| formula | space group | functional | result | experimental value |
|---|---|---|---|---|
| orthorhombic Y2PoSe2 | #71 | r²SCAN shifted to the HSE06 gap + SOC | n (E ∥ a, λ = 589 nm) 4.21; refractive index at 589 nm for light polarized along b 2.93; c-axis refractive index at 589 nm 3.64 | - |
| triclinic Ag5F7 | #2 | r²SCAN shifted to the HSE06 gap | n (λ = 589 nm, E at 34° to b) 0.80; refractive index at 589 nm approximately along c* 1.20; refractive index n at 43° from [100] (λ = 589 nm) 1.55 | - |
| rhombohedral Ca3Y3AgTe8 | #166 | r²SCAN+rVV10 shifted to the HSE06 gap | real part of the refractive index at 589 nm with the electric field perpendicular to c 3.23; c-axis refractive index at 589 nm 3.08 | - |
| FeVMoO7 | P-1 | r²SCAN+U shifted to the HSE06 gap | principal refractive index at 589 nm (axis inclined 19° to c) 2.11; n (λ = 589 nm, E at 25° to b) 2.19; refractive index n at 31° from [100] (λ = 589 nm) 2.22 | - |
| trigonal LaInTeO6 | #163 | r²SCAN shifted to the HSE06 gap | real part of the refractive index at 589 nm with the electric field perpendicular to c 1.91; c-axis refractive index at 589 nm 1.88 | - |
| monoclinic K2SiH2F4 | #12 | r²SCAN shifted to the HSE06 gap | principal refractive index at 589 nm (axis inclined 19° to c) 1.46; refractive index at 589 nm for light polarized along b 1.46; refractive index n at 16° from [100] (λ = 589 nm) 1.48 | - |
| triclinic C11H11BF2O3S | #2 | r²SCAN+rVV10 shifted to the HSE06 gap | n (λ = 589 nm, E at 27° to b) 1.54; principal refractive index at 589 nm (axis inclined 31° to c) 1.84; refractive index n at 42° from [100] (λ = 589 nm) 2.53 | - |
| thallous nitrate-III | #62 | r²SCAN shifted to the HSE06 gap | n (E ∥ a, λ = 589 nm) 1.95; refractive index at 589 nm for light polarized along b 1.90; c-axis refractive index at 589 nm 1.97 | refractive index = 1.817 (orthorhombic, at 589 nm) |
| rhombohedral Na2TlSbF6 | #146 | r²SCAN shifted to the HSE06 gap | real part of the refractive index at 589 nm with the electric field perpendicular to c 1.68; c-axis refractive index at 589 nm 1.64 | - |
| triclinic Sr2P4O12·6H2O | #2 | r²SCAN shifted to the HSE06 gap | refractive index nearly perpendicular to (100) at a wavelength of 589 nm 1.54; principal refractive index at 589 nm (axis inclined 8° to c) 1.54; n (λ = 589 nm, E at 15° to b) 1.56 | - |
| monoclinic C7H7MgNO6 | #15 | r²SCAN+rVV10 shifted to the HSE06 gap | refractive index along c* at a wavelength of 589 nm 1.50; refractive index at 589 nm for light polarized along b 1.86; n (E ∥ a, λ = 589 nm) 1.86 | - |
| Rb2NdYS4 | P2/m | r²SCAN+rVV10 shifted to the HSE06 gap | refractive index along c* at a wavelength of 589 nm 2.17; refractive index at 589 nm for light polarized along b 2.29; n (E ∥ a, λ = 589 nm) 2.29 | - |
| tetragonal Rb2VOF5 | #107 | r²SCAN shifted to the HSE06 gap | real part of the refractive index at 589 nm with the electric field perpendicular to c 1.55; c-axis refractive index at 589 nm 1.70 | - |
| orthorhombic BaGeO2S | #63 | r²SCAN shifted to the HSE06 gap | n (E ∥ a, λ = 589 nm) 1.96; refractive index at 589 nm for light polarized along b 1.98; c-axis refractive index at 589 nm 1.95 | - |
| monoclinic TlReOCl4 | #12 | r²SCAN+rVV10 shifted to the HSE06 gap | refractive index at 589 nm for light polarized along b 0.79; refractive index nearly perpendicular to (100) at a wavelength of 589 nm 2.30; principal refractive index at 589 nm (axis inclined 5° to c) 2.72 | - |
| Se | Cc | r²SCAN+rVV10 shifted to the HSE06 gap | c-axis refractive index at 589 nm 3.57; refractive index at 589 nm for light polarized along b 3.93; index of refraction for 589 nm light polarized perpendicular to the bc-plane 4.98 | Se (P3121): refractive index = 3 (at 589 nm, in the basal plane, uniaxial form); Se (trigonal, P3121): refractive index = 3.608 (single crystal, at 1060 nm, along c, 296 K) |
| monoclinic ammonium squarate | #14 | r²SCAN+rVV10 shifted to the HSE06 gap | refractive index n at 23° from [100] (λ = 589 nm) 1.49; principal refractive index at 589 nm (axis inclined 14° to c) 1.95; refractive index at 589 nm for light polarized along b 1.95 | - |
| monoclinic CsLiFe2Cl8 | #12 | r²SCAN+U+rVV10 shifted to the HSE06 gap | refractive index n at 33° from [100] (λ = 589 nm) 1.80; n (λ = 589 nm, E at 27° to b) 1.81; principal refractive index at 589 nm (axis inclined 32° to c) 1.83 | - |
| rhombohedral CsK2Au3Bi2 | #166 | r²SCAN shifted to the HSE06 gap + SOC | real part of the refractive index at 589 nm with the electric field perpendicular to c 4.26; c-axis refractive index at 589 nm 3.98 | - |
| rhombohedral CaGe(BO3)2 | #148 | r²SCAN shifted to the HSE06 gap | real part of the refractive index at 589 nm with the electric field perpendicular to c 1.77; c-axis refractive index at 589 nm 1.69 | - |
| monoclinic NbS2I2 | #12 | r²SCAN+rVV10 shifted to the HSE06 gap | principal refractive index at 589 nm (axis inclined 37° to c) 2.55; refractive index at 589 nm for light polarized along b 2.86; refractive index n at 18° from [100] (λ = 589 nm) 2.90 | - |
| rhombohedral Y3Mg2Sb3O14 | #166 | r²SCAN shifted to the HSE06 gap | real part of the refractive index at 589 nm with the electric field perpendicular to c 1.91; c-axis refractive index at 589 nm 1.93 | - |
| monoclinic Bi6FeP2O14F2 | #15 | r²SCAN+U shifted to the HSE06 gap | principal refractive index at 589 nm (axis inclined 7° to c) 2.09; refractive index nearly perpendicular to (100) at a wavelength of 589 nm 2.17; refractive index at 589 nm for light polarized along b 2.18 | - |
| orthorhombic CaHf4N6 | #63 | r²SCAN shifted to the HSE06 gap | n (E ∥ a, λ = 589 nm) 3.28; refractive index at 589 nm for light polarized along b 3.22; c-axis refractive index at 589 nm 2.85 | - |
| trigonal Ba4FeRh2O9 | #150 | r²SCAN+U shifted to the HSE06 gap | real part of the refractive index at 589 nm with the electric field perpendicular to c 2.20; c-axis refractive index at 589 nm 3.07 | - |
| trigonal Cs3NaZn2Cl8 | #164 | r²SCAN+rVV10 shifted to the HSE06 gap | real part of the refractive index at 589 nm with the electric field perpendicular to c 1.66; c-axis refractive index at 589 nm 1.68 | - |
| Ca2NiTiO6 | R-3 | r²SCAN+U shifted to the HSE06 gap | real part of the refractive index at 589 nm with the electric field perpendicular to c 3.48; c-axis refractive index at 589 nm 3.32 | - |
| orthorhombic RbCdAuS2 | #54 | r²SCAN+rVV10 shifted to the HSE06 gap | n (E ∥ a, λ = 589 nm) 2.32; refractive index at 589 nm for light polarized along b 2.36; c-axis refractive index at 589 nm 2.35 | - |
| monoclinic NaTaSiO5 | #15 | r²SCAN shifted to the HSE06 gap | refractive index nearly perpendicular to (100) at a wavelength of 589 nm 1.82; refractive index at 589 nm for light polarized along b 1.83; principal refractive index at 589 nm (axis inclined 3° to c) 1.93 | - |
| triclinic Zn2Mn9O13 | #2 | r²SCAN+U shifted to the HSE06 gap | principal refractive index at 589 nm (axis inclined 50° to c) 1.64; refractive index n at 35° from [100] (λ = 589 nm) 2.13; principal refractive index at 589 nm (axis inclined 46° to c) 2.29 | - |
| Li2Fe2O(PO4)2F | P1 | r²SCAN+U shifted to the HSE06 gap | refractive index n at 38° from [100] (λ = 589 nm) 2.16; n (λ = 589 nm, E at 49° to b) 2.56; principal refractive index at 589 nm (axis inclined 14° to c) 2.66 | - |
| orthorhombic Na2BaOS | #63 | r²SCAN shifted to the HSE06 gap | n (E ∥ a, λ = 589 nm) 2.01; refractive index at 589 nm for light polarized along b 1.99; c-axis refractive index at 589 nm 2.00 | - |